## AlCu3Pt in R3m, no. 160, neutral copper vacancy (next to 3 Al, 6 Cu and 3 Pt), supercell size: 35 atoms, reference: pure elements
HSE06 results
remark: doubtful: it includes the strain energy of another functional's geometry
defect formation energy: 0.96 eV

## IrMo3Ta4 in Pmmm, no. 47
r2SCAN results
lattice constant a: 3.226 Å
lattice constant b: 4.527 Å
lattice constant c: 9.028 Å
density: 15.16 g/cm³
mean distance to the nearest neighbour: 2.756 Å
mean distance from Mo to its 8 nearest neighbours: 2.775 Å

## Li2O in Fm-3m, (110) surface, 14.6 Å film
PBEsol+D3(BJ) results
remark: doubtful: it includes the strain energy of another functional's geometry
surface energy: 1.60 J/m2

## Co3Ir2 in P-6m2, no. 187, nickel-on-iridium substitution (site 1 of 2), 8.33% Ni doping
PBEsol results
lattice constant a: 2.610 Å
lattice constant c: 20.35 Å
mean distance from the doped site to its 12 nearest neighbours: 2.568 Å
change in volume per atom: -1.139 %

## (1 1 0)-oriented ordered CdS0.5Se0.5 surface in I4_1/amd, no. 141, 7.8 Å slab
LDA results
remark: doubtful: it includes the strain energy of another functional's geometry
surface energy: 0.68 J/m2

## (1 1 0)-oriented Mo5Ta4 surface in I4/mmm, no. 139, 6.8 Å slab
EAM (force field) results
surface energy: 2.20 J/m2

## Ag2GeS3 in Cmc2_1, no. 36
r2SCAN results
onset of strong absorption (10 per μm): 1.926 eV
reflectance at 589 nm: 24.69 %
refractive index at 589 nm: 2.849
extinction coefficient at 589 nm: 0.564
refractive index at 193 nm: 2.152
extinction coefficient at 193 nm: 1.514

## (11-20)-oriented WNb2TaC4 surface in R3m, no. 160, 4.7 Å slab
PBEsol results
work function: 4.33 eV

## ZnGeN2 in R3m, (11-20) surface, 6.4 Å film
PET-MAD-S 1.6 (machine-learned potential) results
surface energy: 1.37 J/m2

## ordered ScP0.5As0.5 in R-3m, no. 166
PBEsol results
density of states within about 0.4 eV of the Fermi level: 0.153 states/eV per atom

## Ta7VC8 in P-1
N12 results
density of states within about 0.4 eV of the Fermi level: 0.360 states/eV per atom

## (1 0 0)-oriented ordered Ga0.4Al0.6As0.6Sb0.4 surface in I-4m2, no. 119, 8.3 Å slab
LDA results
electron affinity: 4.14 eV

## Bi10Te3 in R-3m
r²SCAN+D3(BJ) results
lattice constant a: 4.482 Å
lattice constant c: 78.84 Å

## GaAl2C in P63/mmc
MACE-MPA-0 (machine-learned potential) results
energy of formation: -0.02 eV/atom

## TiSnPt2S8 in P3m1
r²SCAN+rVV10 results
calculated widest gap near the Fermi level: 0.243 eV
calculated gap between filled and empty levels: 0.243 eV

## Zn7Ru9Sb8 in Fm-3m, no. 225
mBEEF results
density of states within about 0.4 eV of the Fermi level: 0.616 states/eV per atom